Calculated properties

Crystal & System & Functional & Remark & Result \\
\hline
bare CoSi2(111), ending in a Si-Co-Si trilayer & Si atom (in F3Si; bonded to 3 F, and to Co of the surface) of reacted SiF4 (split into F3Si (on Co) and F (on Si)), coverage 0.91 per nm² & r²SCAN ΔSCF on r²SCAN+rVV10 geometries & its lab check passed, but had no case like this; other products may be lower & core-level Si 2p3/2 binding energy (from the Fermi level, calibrated to one measured line) 101.44 eV; core-level Si 2p3/2 binding-energy shift (relative to the substrate's own line) 2.06 eV; initial-state part of the Si 2p3/2 shift (relative to the substrate's own line) 0.61 eV; final-state (screening) part of the Si 2p3/2 shift (relative to the substrate's own line) 1.45 eV \\
(101) face of alpha-cristobalite (SiO2) bearing 4.9 NH2 groups per square nanometer & Si atom (in C3H9Si; bonded to 3 C, and to N of the surface) of the adsorbed product of the step N-H* + SiMe3(NMe2) → N-SiMe3* + HNMe2, coverage 0.61 per nm² & r²SCAN ΔSCF on r²SCAN+rVV10 geometries & its lab check passed, but had no case like this; one of several forms of this termination; the surface is metastable, as it has a lower form; the product may have lower forms & core-level Si 2p3/2 binding energy (from the vacuum level of the adsorbate-free surface, calibrated to one measured line) 104.98 eV; core-level Si 2p3/2 binding-energy shift (relative to the substrate's own line) -2.04 eV; initial-state part of the Si 2p3/2 shift (relative to the substrate's own line) -1.64 eV; final-state (screening) part of the Si 2p3/2 shift (relative to the substrate's own line) -0.40 eV \\